Computed values

Compound & Symmetry & Case & Method & Remark & Equilibrium activation energy Q for diffusion via Pd vacancies in the Pd-rich limit, measured from its lowest-energy site [eV] & Equilibrium activation energy for diffusion by the Pd vacancy mechanism, relative to its most stable site (Si-rich limit) [eV] \\
\hline
Pd2Si & P-62m & dissolved Cu, rich limits set by the pure elements or spontaneous vacancies, ignoring other compounds & optB86b-vdW on r2SCAN geometries & the same calculation in r2SCAN missed its lab check & 3.69 & 1.46 \\